Computed values

[HSE06] monoclinic HfO2 [P21/c], Ta on Hf's site next to interstitial N, charge +1, spin 1/2, about C1 symmetry, nucleus: O with 4 Hf at 2.13 to 2.29 Å, 2.79 Å from the atom with the most spin (remark: this charge is never the stable one): p-orbital spin population in the atom's PAW sphere = 0.009 electrons
[r²SCAN + T-matrix and Boltzmann transport] ZnInGaO4 [R3m], Ca on Zn's site, ordered model, neutral, 1e20 defects/cm³, 300 K, relaxation-time approximation (remark: this method missed its lab check; the real, disordered material conducts heat much less well): mean free path below which phonons carry 50% of the heat = 160 nm
[HISS] β-gallium oxide [C2/m], Mg_Ga–Vac_Ga pair, Ga sites with 4 O at avg. 1.84 Å and 6 O at avg. 2.00 Å, spin moment 1 μB for charge +1 and 2 μB for charge 0, metastable state at charges +1 and 0 (remark: the same atoms are lower as another defect; may be a broken-symmetry spin state; one charge is never the lowest (negative U); the pair isn't bound at some charges; the carrier's state changes on the way, so the curve is extrapolated; from an extrapolated curve; such barriers missed their lab check, and real ones can be far lower): electron capture barrier Eb (classical, CCD, initial charge state q = +1) = 0.94 eV
[RPBE on rescaled r²SCAN geometries] orthorhombic titanium disilicide [Fddd], self-supporting film (orientation (111), thickness 0.87 nm), a < b < c setting, 14 atomic layers, Si-terminated on both faces with the cut 0.28 Å above the next Si layer, ordered F adlayer of 4.4 atoms/nm² on the top face, 300 K, current along [10-1] (remark: not checked against measurements): ballistic conductance per unit width at E − EF = -0.2 eV = 3.80 G₀/nm, ballistic conductance per unit width at E − EF = -0.1 eV = 3.88 G₀/nm, ballistic conductance per unit width at E − EF = +0.1 eV = 3.75 G₀/nm, ballistic conductance per unit width at E − EF = +0.2 eV = 3.48 G₀/nm
[RPBE//rev-vdW-DF2] reaction of Ir(acac)2* with H* to form Ir(acac)* and Hacac* on the Ir(211) surface, Hacac: acetylacetone (enol), acac: acetylacetonate (remark: the saddle is only one stage's, and another may be higher; the barrier may be far too high, as the path may not begin at the reactant's lowest pose; DFT didn't follow the whole path): energy barrier measured from the isolated adsorbed reactants = 1.64 eV
[HSE06] rutile TiO2 [P42/mnm], Ag on Ti's site, charge 0, spin 1/2, about D2h symmetry, nucleus: Ag with 6 O at 2.00 to 2.09 Å, part of the defect and with the most spin (remark: this charge is never the stable one): N↑ − N↓ in the atom's Voronoi cell = 0.395 electrons, s-orbital spin population in the atom's PAW sphere = -0.003 electrons, p-orbital spin population in the atom's PAW sphere = -0.005 electrons, d-projected spin magnetization within the atom's PAW sphere = 0.409 electrons
[PBEsol ΔSCF on r²SCAN+rVV10 geometries] clean β-Si3N4(10-10) surface, C atom (in C5H7O2; bonded to 3 H and C; one of 2 alike) of reacted acetylacetone (enol) (split into C5H7O2 (on Si) and H (on N)), coverage 0.76 × 10¹⁴ cm⁻² (remark: not checked against measurements; other products may be lower; less sure, as electrons probably drifted into a level that the hole pulls down): C 1s binding energy shift referenced to gas-phase 2,4-pentanedione (C bonded to 3 H and C), mean over 2 such atoms = -0.05 eV
[r²SCAN+rVV10] otherwise H-covered Ge(001)-2×1, reaction CH2CH(CH3)2* → H* + CH2C(CH3)2(g) (β-hydride elimination; the group's β H atom goes to the Ge atom that bore the alkyl) at the two atoms of one dimer (Ge-CH2CH(CH3)2 and Ge-H), 2.56 nm² cell (remark: not checked against measurements): ΔE_rxn (separated products) = 1.40 eV, reaction energy to the adsorbed products, before desorption = 1.15 eV, energy of desorption of the gaseous product = 0.25 eV
[r²SCAN+rVV10] In adatom on bare AlN(10-10) (remark: this method missed its lab check on metal adatoms): adatom adsorption energy E_ads (gas-phase atom as zero, negative if bound) = -2.193 eV
[HSE06] α-quartz silica [P3_221], Zr_Si–O_i pair, charge -1, spin 1/2, about C1 symmetry, nucleus: Zr with 5 O at 1.95 to 2.06 Å, part of the defect, 2.06 Å from the atom with the most spin (remark: the isotropic part is numerically unsure by about 3 MHz; the isotropic part lacks core polarization): smallest-magnitude principal value of the ⁹¹Zr hyperfine tensor = 23.0 MHz, ⁹¹Zr hyperfine interaction tensor eigenvalue of second-largest magnitude = 23.9 MHz, A(⁹¹Zr) principal value (largest in magnitude) = 26.2 MHz
[B3LYP-D4/C-PCM] aqueous cleavage of the Zn-O bond of Zn(OH)(H2O)2-OGa(OH)2(H2O) (a cluster model of an oxide of In, Ga, Zn or Sn, such as IGZO or ITO) by HF with H3O⁺, extra explicit H2O: 3, etchant: 1 mol/L, preassociated, pathway: metal binds incoming ligand first (remark: this method missed its lab check; the metal has fewer neighbors than in many solids, so may react far more easily than its film; the metal may hold too few waters; ωB97M-V's barriers on metals are below measured ones; forms with a further bridge, which can be much lower, were left out): ΔG(lower → upper point) at T = 25 °C using the barrier-determining pair from ωB97M-V = 31.2 kJ/mol
[r²SCAN+rVV10] Zr_S in free-standing monolayer 2H-MoS2 (remark: not checked against measurements): charge-neutral formation energy using hcp zirconium and alpha-sulfur as chemical-potential references = 2.19 eV
[LAK on r²SCAN geometries] amorphous ternary oxide containing gallium and zinc in a mole ratio of 1 to 5, O atom (bonded to 4 Zn; 3.46 Å from the defect) at an O vacancy (charge +2; the missing O was bonded to 4 Zn; nearest metals Zn at 1.6 Å, Zn at 1.9 Å, Zn at 2.2 Å, Zn at 2.5 Å and Zn at 3.1 Å) (remark: such values missed their lab check; a learned potential made the glass; includes a lasting rearrangement of the glass): NQCC C_Q for ¹⁷O = -2.05 MHz
[r²SCAN with semicore states] amorphous ternary oxide containing indium and gallium in a mole ratio of 1 to 1, Ga atom (bonded to 5 O at 1.90 to 2.09 Å), non-defective cell, melt-quench realization 6 (remark: such values missed their lab check; a learned potential made the glass): ⁷¹Ga quadrupole coupling constant (C_Q) = 16.8 MHz
[r²SCAN+rVV10] hydroxyl-covered hexagonal La2O3(0001) bearing 10.0 OH groups per square nanometer, C atom (in C9H24HfN3; bonded to 2 H, N and C; one of 3 alike) of the adsorbed product of the step O-H* + Hf(NEtMe)4 → O-Hf(NEtMe)3* + HNEtMe, coverage 0.83 × 10¹⁴ cm⁻² (remark: one of several forms of this termination; the surface is metastable, as it has a lower form; the product may have lower forms): smallest bond length d(C–H) = 1.10 Å, maximum C–H bond length = 1.11 Å, internuclear distance of the carbon-nitrogen bond = 1.44 Å, internuclear distance of the carbon-carbon bond = 1.53 Å, Δz above the uppermost heavy atom of the adsorbate-free surface = 2.2 Å
[CCSD(T)//ωB97X-D3(BJ)] reaction of SiF(NH2)3 with NH3 to form Si(NH2)4 and HF in the gas phase: ΔH of reaction at 298 K = 92.0 kJ/mol